First-principles data

Calculations on manganese bismuth selenide (Bi2MnSe4) (space group #12) with r2SCAN+rVV10 yield an unsigned on-site spin magnetic moment (Mn, w/ SOC) of 4.37 μB.
With r2SCAN+rVV10, we obtain for C16H12FIO2S (space group #2) a me* (DOS) of 7.8 m_e, an electron effective density of states (Nc) at room temperature of 5.5e+20 cm^-3, an energy separation to the next conduction band of 0.01 eV, a mh* of 3.1 m_e, a hole density-of-states effective mass of 4.5 m_e and a Nv at room temperature of 2.4e+20 cm^-3.
With r2SCAN, we obtain for 193Ir Mössbauer spectroscopy of La3IrAl3Sn2 (space group #189) an Ir isomer shift relative to Ir metal of 0.70 mm/s.
With HSE06, we obtain for Rb3AgMn2Br9 (space group #164) a calculated energy gap of 0.00 eV.
With r2SCAN, we obtain for 121Sb Mössbauer spectroscopy of Ag2GeSbS4 (space group #31) a δIS (Sb, rel. to InSb) of -5.88 mm/s, a Sb quadrupole coupling constant of 18.96 mm/s, a Vzz at the Sb nucleus of -43.2 ×10²¹ V/m² and an antimony electric field gradient (EFG) asymmetry parameter of 0.43.
Calculations on UMo6S8 (space group #148) with r2SCAN yield a Vzz at the Mo nucleus of 3.41 ×10²¹ V/m², a molybdenum electric field gradient (EFG) asymmetry parameter of 0.89, a magnitude of the Mo quadrupole coupling constant of 1.81 MHz and a maximum molybdenum nuclear quadrupole resonance (NQR) frequency of 0.488 MHz.
With r2SCAN, we obtain for VAsO4 (space group P21/c) a calculated energy gap of 0.87 eV.
Calculations on TaNbSe3 (space group #11) with r2SCAN yield a Ta 5d orbital occupancy per atom of 4.0, a barycentre of the filled part of the Ta 5d band referenced to the Fermi energy of -3.14 eV, a Nb 4d orbital occupancy per atom of 4.2, a barycentre of the filled part of the Nb 4d band referenced to the Fermi energy of -2.71 eV, a Se 4p orbital occupancy per atom of 4.4 and a barycentre of the filled part of the Se 4p band referenced to the Fermi energy of -4.03 eV.
Calculations on Li3Sc3TcO8 (space group #166) with r2SCAN yield a minimum technetium–oxygen bond distance d_min of 2.02 Å, a minimum scandium–oxygen bond distance d_min of 2.10 Å and a minimum lithium–oxygen bond distance d_min of 2.21 Å.
Calculations on MgTi11O20 (space group #8) with r2SCAN+U yield an E_hull of 0.0 meV/atom and a crystal density of 3.84 g/cm3.
With r2SCAN, we obtain for ScAu8Ga2 (space group #12) a formation energy of -0.29 eV per atom.
With r2SCAN, we obtain for MgRuAs (space group #62) a ħω_p (intraband, unscreened) of 3.41 eV, a smallest eigenvalue of the unscreened plasma frequency tensor of 2.76 eV, a ħω of the lowest plasmon of 19.36 eV, an αs (opaque sample) of 51 %, a visible light transmittance of a 10 nm film of 28 % and a hyperbolic bandwidth of 0.00 eV.
With r2SCAN+U+rVV10, we obtain for Rb2CuI2Cl2 (space group #64) a Rb 4p orbital occupancy per atom of 6.0, a VBM-referenced center of mass of the occupied Rb 4p partial DOS of -9.45 eV, a Cu 3d orbital occupancy per atom of 9.5, a VBM-referenced center of mass of the occupied Cu 3d partial DOS of -3.27 eV, an I 5p orbital occupancy per atom of 5.5 and a VBM-referenced center of mass of the occupied I 5p partial DOS of -0.85 eV.
With r2SCAN+rVV10, we obtain for BiSnTe2 (space group #63) a volume-normalised absorption cross-section of a small spherical particle in water over 400–700 nm of 10 μm²/μm³ and a volume-normalised absorption cross-section of a small spherical particle in water over 700–1350 nm of 3.8 μm²/μm³.
With r2SCAN, we obtain for CoNi2Zn (space group #65) a Co 3d orbital occupancy per atom of 7.7, a barycentre of the filled part of the Co 3d band referenced to the Fermi energy of -2.99 eV, a Ni 3d orbital occupancy per atom of 8.9, a barycentre of the filled part of the Ni 3d band referenced to the Fermi energy of -2.04 eV, a Zn 3d orbital occupancy per atom of 10 and a barycentre of the filled part of the Zn 3d band referenced to the Fermi energy of -7.56 eV.
Calculations on CaY2Sb2 (space group #127) with r2SCAN+rVV10 (remark: metallic, and in good metals electrons carry most of the heat) yield a K/G of 1.47, a longitudinal sound velocity of 4.67 km/s, a transverse sound velocity of 2.79 km/s, a mean sound velocity vm of 3.08 km/s, a Debye temperature TD of 301 K and a κ_min of 0.61 W/(m K).